## Ti3O (0001) on top of Mg3Sb2 (0001)
r²SCAN+rVV10 results
remark: this method failed a lab check: work of separation
work of separation: 2.16 J m⁻²

## Fm-3m TiN(100) on P21/m ZrSe3(001)
r²SCAN+rVV10 results
remark: this method failed a lab check: work of separation
work of separation: 1.00 J m⁻²

## RbCl (100) on top of Ca4As2O (001)
r²SCAN+rVV10 results
work of separation: 0.711 J m⁻²
shortest nearest-neighbour distance across the interface: 2.84 Å
dipole potential step across the interface: -1.40 eV

## Fe3Al2Si4 (010) on top of monoclinic MoO2 (010)
r²SCAN+rVV10 results
work of separation: 2.24 J m⁻²
shortest nearest-neighbour distance across the interface: 1.67 Å
contact potential difference Φ(Fe3Al2Si4) − Φ(MoO2): -0.953 eV